First-principles data

CH2CC* + O* -> CHCC* + OH* on Rh (211) / harmonic transition-state theory on optB88-vdW//rev-vdW-DF2 (remark: the same calculation in rev-vdW-DF2 missed its lab check on barriers) / log10 of the forward rate constant in s⁻¹ (200 °C, per site at unit coverages) 0.2 / log10 of the forward rate constant in s⁻¹ (300 °C, per site at unit coverages) 2.4 / log10 of the forward rate constant in s⁻¹ (400 °C, per site at unit coverages) 4.0 / log10 of the backward rate constant in s⁻¹ (300 °C, per site at unit coverages) 3.6